Rh2MgSi [Fm-3m, cubic]
functional: SCAN
near-Fermi-level density of states (DOS, window half-width ≈ 0.4 eV): 0.319 states/eV per atom

1T-platinum ditelluride, Nb incorporated on the Pt sublattice (Nb_Pt), 5.56% Nb doping
functional: MS0
near-Fermi-level density of states (DOS, window half-width ≈ 0.4 eV): 0.426 states/eV per atom

Ba8Te2SeSI4 [Immm, orthorhombic]
functional: DFT (LDA)
near-Fermi-level density of states (DOS, window half-width ≈ 0.4 eV): 0.431 states/eV per atom

Ga2Ti6C [P4/mmm, tetragonal]
functional: HSEsol
near-Fermi-level density of states (DOS, window half-width ≈ 0.4 eV): 0.671 states/eV per atom

NaMoCl6 [R-3], neutral Na-on-Mo antisite, 32-atom cell
functional: DFT-PBEsol
near-Fermi-level density of states (DOS, window half-width ≈ 0.4 eV): 0.616 states/eV per atom
spin polarization around the Fermi energy: -18.18 %
total magnetic moment per cell: 0.974 μB
max. atomic spin moment ms: 0.128 μB

Hf2TiSe3Te3 [P3m1], neutral Se vacancy (site 3 of 3), 36-atom cell
functional: r²SCAN+D3(BJ)
near-Fermi-level density of states (DOS, window half-width ≈ 0.4 eV): 0.321 states/eV per atom

SnPt3S4Se4 [P3m1], neutral S-on-Pt antisite (site 2 of 3), 48-atom cell
functional: rVV10
near-Fermi-level density of states (DOS, window half-width ≈ 0.4 eV): 0.181 states/eV per atom

TaSiTe [P4/nmm, tetragonal]
functional: rVV10
near-Fermi-level density of states (DOS, window half-width ≈ 0.4 eV): 0.443 states/eV per atom